First-principles data

Crystal & Space group & System & Theory & Remark & Result \\
\hline
Sr2Ge2Se5 & P2_1/c & N_Se center, Wyckoff 4e, fractional coordinates (0.1, 0.09, 0.94), defect formation energy minimized over allowed chemical potentials & r2SCAN+rVV10 with HSE06 band edges & - & formation energy with Fermi level at valence band top (charge +1) 2.49 eV; formation energy with Fermi level at valence band top (charge 0) 2.87 eV; formation energy with Fermi level at valence band top (charge -1) 3.33 eV \\
NaCl-type CaTe(210) & - & terminated by CaTe over CaTe, from the bulk band edges & HSE & - & ionization energy 4.98 eV \\
alpha-Al2O3 & - & (H_i–Mg_Al) defect complex & PBE0 & - & transition level above valence band (+2/0) 0.79 eV; transition level above valence band (0/-2) 6.41 eV \\
Cd3SiO5 & P4/nmm & interstitial H & DD-RSH-CAM & - & transition level above valence band (+1/0) 3.71 eV; transition level below conduction band (+1/0) 0.02 eV \\
MgZn7Se8 & F-43m & - & r²SCAN & - & calculated band gap 1.95 eV \\
Cu0.733Pd0.267RhO2 & R-3m & random alloy & r²SCAN & - & mixing energy 17.0 meV/atom; interaction parameter 0.349 eV per shared site; net spin moment 0.00 μB/atom; density 7.38 g/cm³; volume above Vegard's law 0.1 % \\
orthorhombic-I HfO2 & Pbca & O vacancy, site 8c at 0.0 0.02 0.74 & HSE & further charges may be stable & zero phonon line (hole capture at charge +1) 3.90 eV; relaxation energy (hole capture at charge +1) 1.42 eV; mean phonon energy (hole capture at charge +1) 49 meV; lower bound on the Huang Rhys factor (hole capture at charge +1) 29.0; classical barrier to nonradiative capture (hole capture at charge +1) 1.08 eV; emission peak if radiative (hole capture at charge +1) 2.48 eV \\
SrO0.5N1.5 & I4/mmm & random alloy & r²SCAN & - & mixing energy 94.5 meV/atom; interaction parameter 0.756 eV per shared site; density 4.24 g/cm³; volume above Vegard's law 1.2 % \\
fluorite-type SmH2 & - & neutral V_H center, H-rich regime & r²SCAN & - & formation energy 1.57 eV \\
La3Ag2In4 & C2/m & (001) surface, ending in In over La & r²SCAN & - & outer atoms move out from slab middle (In) 0.01 Å \\
CaC2(310) & I4/mmm & terminated by half a plane of CaC2 over CaC2 & r²SCAN & - & tensile surface stress averaged over directions 0.6 N/m \\
Sn4Se3S2(20-1) & C2/m & terminated by half a plane of Sn over Se & r2SCAN+rVV10 & - & work function 4.99 eV \\